Simulation summary

Calculations on CsLa₃SnTe₃ (cesium lanthanum tin telluride) (P2/m) with r2SCAN+rVV10 yield a D_calc of 5.64 g/cm3, an energy relative to competing phases of 21 meV per atom, an atomization energy per atom of 4.63 eV/atom and an electronic DOS g(EF) of 0.12 per eV per atom.

Calculations on ThRu₄Si₆ (thorium ruthenium silicide) (I-42m) with r2SCAN+rVV10 yield a D_calc of 7.46 g/cm3, an energy relative to competing phases of 135 meV per atom and an atomization energy per atom of 6.27 eV/atom.

Calculations on ordered CaTe₀.₅Se₀.₅ (Fd-3m) with r2SCAN+rVV10 yield a D_calc of 4.14 g/cm3, an energy relative to competing phases of 21 meV per atom and an atomization energy per atom of 4.52 eV/atom.

With r2SCAN, we obtain for BaAl₂O(BO₃)₂ (P2₁/m) a D_calc of 3.49 g/cm3 and an atomization energy per atom of 6.48 eV/atom.

With r2SCAN+U, we obtain for MoO₂ (molybdenum oxide) (I4₁/amd) a D_calc of 5.47 g/cm3, an energy relative to competing phases of 146 meV per atom and an electronic DOS g(EF) of 0.17 per eV per atom. In experiments on MoO2 (P21/c), the density is 6.47 g/cm³ (given as specific gravity).

Calculations on Cu2Mn3O8 (C2/m) with r2SCAN+U yield a D_calc of 5.32 g/cm3 and an energy relative to competing phases of 12 meV per atom. Experiment gives it a density of 5.23 g/cm³ (monoclinic, single crystal, directly measured density, not X-ray).

With PBEsol, we obtain for Zr₃Mo₂Ga₃B (zirconium molybdenum gallium boride) (P6₃/mcm) a D_calc of 7.95 g/cm3, an energy relative to competing phases of 35 meV per atom and an electronic DOS g(EF) of 0.57 per eV per atom.

Calculations on Tm₂TiO₅ (thulium titanium oxide) (C2/c) with HSE06 yield a D_calc of 6.98 g/cm3 and an energy relative to competing phases of 59 meV per atom.